Computed values

One impact of a neutral 25 eV Ar atom on α-cristobalite SiO2(101) with 4.9 single silanols per nm² (incident along the normal, aimed at a point 0.1 Å from the highest Si atom, on a line that passes 0.87 Å from O at the top and 1.68 Å from H 0.1 Å above the top, slab at 0 K, depths below the host's highest atom, negative above it) was studied in r2SCAN molecular dynamics (remark: the total energy wasn't well conserved; one trajectory, not a mean), where its substrate kinetic energy E_k at 1.2 fs equals 0.00 eV, its substrate kinetic energy E_k at 7.1 fs equals 0.00 eV, its substrate kinetic energy E_k at 13 fs equals 0.06 eV, its substrate kinetic energy E_k at 20.4 fs equals 2.93 eV, its substrate kinetic energy E_k at 28.4 fs equals 10.61 eV and its substrate kinetic energy E_k at 39.4 fs equals 10.44 eV. One impact of a neutral 15 eV Ar atom on clean Si(100)-p(2×2) asymmetric-dimer surface after addition of 10.2 Cl/nm² (normal incidence, impact parameter 1.55 Å to Cl (0.7 Å below the top) and 1.81 Å to another Cl (1.9 Å below the top), slab at 0 K, depths below the host's highest atom, negative above it) was studied in r2SCAN molecular dynamics (remark: the total energy wasn't well conserved; one trajectory, not a mean), where its substrate kinetic energy E_k at 43.7 fs equals 3.67 eV, its substrate kinetic energy E_k at 55.7 fs equals 5.72 eV, its substrate kinetic energy E_k at 138.7 fs equals 4.32 eV, its substrate kinetic energy E_k at 297.7 fs equals 5.12 eV, its substrate kinetic energy E_k at 423.7 fs equals 3.20 eV and its substrate kinetic energy E_k at 555.7 fs equals 3.66 eV.